DFT results

Crystal & Symmetry & Theory & Result \\
\hline
CuCrO₂ (copper chromium oxide) & Cmcm & PBEsol+DMFT & largest screened d-shell local moment in the paramagnetic phase 2.893 μB; max. instantaneous d moment 3.042 μB \\
CdCo₂P₂ (cadmium cobalt phosphide) & I4/mmm & PBEsol+DMFT & largest screened d-shell local moment in the paramagnetic phase 0.194 μB; max. instantaneous d moment 1.359 μB; ratio of the quasiparticle effective mass to the band mass 1.362 \\